Computed values

At the r2SCAN+U+rVV10 level, BaMnBr6 (C2/c, no. 15) shows a b-axis hole effective mass of 1.4 mₑ and a hole effective mass along the a axis of 1.8 mₑ.
At the r2SCAN level, TiPt5As (P4/mmm, no. 123) shows a ΔEf of -0.64 eV/atom.
At the r2SCAN level, CaPd2GeSi (I4mm, no. 107) shows a ΔEf of -0.77 eV/atom.
At the r2SCAN+rVV10 level, VHSe2 (R3m, no. 160) shows a ΔEf of -0.61 eV/atom.
At the r2SCAN level, Mg5Pt6Cu (Immm, no. 71) shows an average Bader volume per Mg atom of 5.0 Å3, an average Bader volume per Pt atom of 24.0 Å3 and an average Bader volume per Cu atom of 11.6 Å3.
According to r2SCAN, Co2MoAl (P4/mmm) has a λ at the reflectance dip of 530 nm and a reflectivity at the dip of 52 %.
According to r2SCAN+rVV10, BaCuBi2 (Cmcm, no. 63) has an interband ε2 at 0.5 eV of 30, an interband ε2 at 0.75 eV of 14, an interband ε2 at 1 eV of 13, an interband ε2 at 1.25 eV of 13, an interband ε2 at 1.5 eV of 11 and an interband ε2 at 2 eV of 11.
According to r2SCAN, BiInRuO6 (P-31c) has an average volume per atom of 12.8 Å³/atom.
According to r2SCAN+rVV10, Cu3ReCl2F6 (C2/m, no. 12) has an intraband plasma frequency of 0.68 eV, a Fermi-surface rms average of vF of 0.90 ×10⁵ m/s, a ρ0 × λ of 109 ×10⁻¹⁶ Ω m², a lowest free-carrier plasma energy of 0.44 eV, a largest principal plasma frequency of 0.91 eV and a ρλ along the most favorable axis of 74.4 ×10⁻¹⁶ Ω m².
At the r2SCAN+rVV10 level, K2BeSnS4 (I-4) shows an energy offset between the first and second valence bands of 0.53 eV.
At the r2SCAN level, Ba10YBi9O30 (P-1, no. 2) shows an occupation n_5p per Ba atom of 5.9, a band center ε_5p − E_VBM of occupied Ba states of -11.95 eV, an occupation n_4d per Y atom of 1.3, a band center ε_4d − E_VBM of occupied Y states of -3.32 eV, an occupation n_6s per Bi atom of 1.3 and a band center ε_6s − E_VBM of occupied Bi states of -9.04 eV.
According to r2SCAN+rVV10, BaY2Se3 (P-3m1, no. 164) has a bare conduction-electron plasma energy Ep of 4.21 eV, an unscreened plasma energy (minimum over polarisation directions) of 3.40 eV, a first (lowest) plasmon energy of 2.15 eV, a photon-energy span of the clear window above the plasmon of 0.98 eV, a LSPR quality factor −ε′/ε″ (λ = 633 nm) of 1.2 and an opaque-surface solar absorptance α_sol of 45 %.